HSE06 run on BiO2 (space group C2/c) finished: electronic permittivity = 5.79, refractive index = 2.41, birefringence = 0.154, reflectance below the gap = 0.171, electronic polarisability = 6.29 Å³ per formula unit